When the (100) surface of NbSiC2 [Pmn21] (4.8 Å film) is calculated with GGA-PBEsol, the surface energy σ is 2.03 J m⁻².
We ran LDA on Tl2ZrBr6 [C2/m] and found that its hole eff. mass (directional harmonic avg.) is 1.117 m₀.
When BaPt2As2 [No. 139] is calculated with HSE (remark: doubtful: it includes the strain energy of another functional's geometry), the enthalpy of formation is -0.91 eV/atom.
We ran r²SCAN on RbKZnGe [No. 38] and found that its average volume per atom is 32.7 Å3/atom.
When a (100)-oriented La4Sn2O surface [No. 139] (12.1 Å film) is calculated with r²SCAN+D3(BJ)-ATM, the surface energy σ is 1.00 J m⁻².
We ran MS2 on Sn7Ge3Si4 [No. 8] and found that its density of states within about 0.4 eV of the Fermi energy is 0.146 states/eV per atom.
When a neutral missing tellurium atom (site 3 of 4) in ordered Cd0.25Hg0.75Te [No. 160] (32-atom cell, from the pure elements) is calculated with r²SCAN (remark: doubtful), the E_form is 1.79 eV.
When a neutral titanium-on-ruthenium antisite defect (next to 2 Al and 6 Ti) in Ti2Ru3RhAl2 [No. 25] (32-atom cell) is calculated with r²SCAN+rVV10, the density of states within about 0.4 eV of the Fermi energy is 0.375 states/eV per atom.